compound; system; method; remark; core-level Cu 2p3/2 binding energy (from the Fermi level, calibrated to one measured line) [eV]; core-level Cu 2p3/2 binding-energy shift (relative to the substrate's own line) [eV]
pristine Cu(111); "surface Cu atom (bonded to 9 Cu, and to I of the adsorbate; level with the adsorbate-free surface's top heavy atom; one of 10 alike) beside reacted SnI4 (split into I2Sn (on Cu) and 2 × I (on Cu)), adsorbate coverage of 1.14 per nm²"; PBEsol ΔSCF on r²SCAN+rVV10 geometries; "its lab check passed, but had no case like this; other products may be lower"; 932.72; -0.09